## LiSbTe2 in R-3m
GGA-PBEsol results
bulk modulus: 36 GPa